{"formula": "near-interface Ge vacancy in SiO2/Si0.75Ge0.25(001) (Si0.75Ge0.25 pseudomorphic to Si)", "case": "z = 6.3 Å into Si0.75Ge0.25, with z = 0 at interface 1, site surrounded by 1 Ge and 3 Si nearest neighbours", "xc": "TASK", "remark": "one site in one model; a nearby site is lower; a lower state of another sort isn't counted; the same calculation in HSE06 missed its lab check", "effective correlation energy U for defect charge q = 0 [eV]": 0.39}
{"formula": "gas-phase negative ion formation via e⁻ + ZrF(OH) → Zr(OH)⁻ + F", "xc": "PBE0-D3(BJ)//ωB97X-D3(BJ)", "remark": "not checked against measurements; a ground state's spin is unsure", "Eth (thermochemical, 0 K) [eV]": 6.11}
{"formula": "zirconium–barium neutral-atom pair in isolation", "case": "lowest-lying electronic state obtained", "xc": "scalar-relativistic r2SCAN", "energy gap between the two lowest electronic configurations found at 0.5 Å [eV]": 0.20, "energy gap between the two lowest electronic configurations found at 0.6 Å [eV]": 0.23, "energy gap between the two lowest electronic configurations found at 0.7 Å [eV]": 0.06, "energy gap between the two lowest electronic configurations found at 0.9 Å [eV]": 0.36, "energy gap between the two lowest electronic configurations found at 1 Å [eV]": 0.25, "energy gap between the two lowest electronic configurations found at 1.1 Å [eV]": 0.17}
{"formula": "δ-ZnCl2(100)", "case": "reaction Zn(THF)* + 2 Cl* → Zn vacancy + ZnCl2(THF)(g) at a top Zn atom (originally bonded to 4 Cl), 1.82 nm² cell", "xc": "r2SCAN+rVV10", "remark": "not checked against measurements", "desorption energy of the volatile etch product [eV]": 2.44}